DFT results

YMoN3(100) surface (Ama2), slab thickness = 7.4 Å by r²SCAN+SOC (remark: doubtful: it includes the strain energy of another functional's geometry) -> surface energy per unit area 1.30 J/m2
Y2TaPd9 (P4/mmm), neutral Y vacancy, 24-atom host supercell by HISS -> mean density of states in a window of roughly ±0.4 eV centred on EF 0.266 states/eV per atom